Crystal  Case  Method  Remark  Result
gaseous SbOF3  name: trifluorooxoantimony  binary-encounter-Bethe (BEB) theory on Hartree-Fock orbitals with an ωB97M-V threshold  this method missed its lab check  maximum total electron ionization cross section σ_max 7.18 Å²
gaseous InCl(NMe3)  name: chloro(trimethylamine)indium  binary-encounter-Bethe (BEB) theory on G0W0 levels//ωB97X-D3(BJ)  this method missed its lab check  maximum total electron ionization cross section σ_max 19.9 Å²
gaseous V(NtBu)F3  name: (tert-butylimido)trifluorovanadium  binary-encounter-Bethe (BEB) theory on G0W0 levels//ωB97X-D3(BJ)  not checked against measurements  maximum total electron ionization cross section σ_max 19.3 Å²; electron impact energy at maximum σ_ion 91 eV
gaseous Ru(vtms)(CO)4  name: tetracarbonyl(vinyltrimethylsilane)ruthenium  binary-encounter-Bethe (BEB) theory on Hartree-Fock orbitals with an ωB97M-V threshold  not checked against measurements  maximum total electron ionization cross section σ_max 30.9 Å²; electron impact energy at maximum σ_ion 82 eV
gaseous ZnMe2  name: dimethylzinc  binary-encounter-Bethe (BEB) theory on G0W0 levels//ωB97X-D3(BJ)  this method missed its lab check  maximum total electron ionization cross section σ_max 9.72 Å²
gaseous HOI  name: hypoiodous acid  binary-encounter-Bethe (BEB) theory on Hartree-Fock orbitals with an ωB97M-V threshold  this method missed its lab check  maximum total electron ionization cross section σ_max 6.73 Å²
gaseous TeHF  name: fluorohydridotellurium  binary-encounter-Bethe (BEB) theory on G0W0 levels//ωB97X-D3(BJ)  this method missed its lab check  maximum total electron ionization cross section σ_max 6.41 Å²
gaseous NiOBr  name: bromooxonickel  binary-encounter-Bethe (BEB) theory on G0W0 levels//ωB97X-D3(BJ)  not checked against measurements  maximum total electron ionization cross section σ_max 8.80 Å²; electron impact energy at maximum σ_ion 83 eV